Compound; Symmetry; Functional; Result
SrMnO2; P63mc; r²SCAN+U; volume 15.7 Å³ per atom
NaBiTi₂O₆; Fm3̄m; r2SCAN; bulk modulus B_0 198 GPa